When the band of the Hf-O stretch of OH bonded to Hf (one mode per cell) at the reacting site before the step (O)2HfCl2* + H2O → (O)2HfCl(OH)* + HCl (earlier: HfCl4 binds at O-H and loses Cl as HCl, then the grafted group loses Cl as HCl to another O-H) on hydroxylated monoclinic HfO2(-111), with 2.3 terminal OH and 2.3 bridging OH per nm² (1.3 nm² cell) is calculated with rev-vdW-DF2, the mean length of the stretching bonds is 2.002 Å.

We ran DD-PBE0 on HSE06 geometries on Li substituting for Ga (Li_Ga) in gallium nitride (GaN) (charge +1, spin 3/2, about Cs symmetry, nucleus: Ga with 4 N at 1.92 to 1.95 Å, 1.95 Å from the atom with the most spin, mean of 4 alike) (remark: a lower, rearranged state exists; the ground state is unsure; the isotropic part lacks core polarization) and found that its isotropic ⁶⁹Ga hyperfine coupling a is -34.2 MHz and its axial ⁶⁹Ga hyperfine coupling b (A∥ = a + 2b) is 0.76 MHz.

When the reaction RhCl(CO)2* + AlI3* → AlClI3* + Rh(CO)2* on Al/Rh-terminated RhAl(110) is calculated with harmonic transition-state theory on RPBE//rev-vdW-DF2 (remark: close to its periodic image, so may depend on the cell's size; no saddle, as the path falls straight to the products), the log10 of the forward rate constant in s⁻¹ (200 °C, per site at unit coverages) is -7.0, the log10 of the forward rate constant in s⁻¹ (300 °C, per site at unit coverages) is -3.5, the log10 of the forward rate constant in s⁻¹ (400 °C, per site at unit coverages) is -1.1 and the log10 of the backward rate constant in s⁻¹ (300 °C, per site at unit coverages) is -8.5.

We ran ωB97M-V//ωB97X-D3(BJ) on the gas-phase dissociative ionization e⁻ + GaMe(hfac) → GaMe + hfac⁺ (rearranged) + 2 e⁻ (hfac: hexafluoroacetylacetonato) (remark: not checked against measurements) and found that its thermochemical threshold energy at 0 K is 13.23 eV.

We ran HISS on an interstitial O2 molecule in amorphous In-Ga-Zn oxide (In:Ga:Zn = 2:1:2) (at a site beside a void where it rests at charge 0 as a triplet O2 molecule, with O bonded to Zn at 2.45 Å, and O bonded to no metal) (remark: a learned potential made the glass; not checked against measurements, and a related check on crystals missed; one site in one model; includes a lasting rearrangement of the glass) and found that its effective correlation energy U is 0.51 eV.

We ran DFT-HSE06 on wurtzite BeO with Mg on 4.17% of the cation sites (stress-free, one quasi-random Be46Mg2O48 cell, single domain) (remark: not checked against measurements) and found that its piezoelectric constant d33 is 1.2 pm/V, its piezoelectric constant d31 is -0.6 pm/V, its piezoelectric constant d15 is -0.5 pm/V and its piezoelectric constant d33,f of a clamped film (along c) is 0.94 pm/V.

We ran DFT-HSE06 on interstitial Y (Y_i) in Si (total magnetic moment 2 μB for q = +1 and 3 μB for q = 0) (remark: the spin is unsure; such values missed their lab check) and found that its relaxation energy (charge +1, from the geometry of charge 0) is 0.06 eV, its Huang Rhys factor (charge +1, from the geometry of charge 0) is 2.0, its effective phonon energy (charge +1, along the +1/0 configuration coordinate) is 28 meV, its relaxation energy (charge 0, from the geometry of charge +1) is 0.05 eV, its Huang Rhys factor (charge 0, from the geometry of charge +1) is 1.8 and its effective phonon energy (charge 0, along the +1/0 configuration coordinate) is 27 meV.

When interstitial W diffusion in molybdenum silicide (MoSi2) (I4/mmm) is calculated with DFT-r2SCAN, the Bader charge of W (at the transition state) is -0.95 e, the magnetic moment of W (at the transition state) is 0.0 μB, the relaxation volume (at the transition state) is 29.3 Å³, the shortest W-Si distance (at the transition state) is 2.15 Å and the shortest W-Mo distance (at the transition state) is 2.47 Å.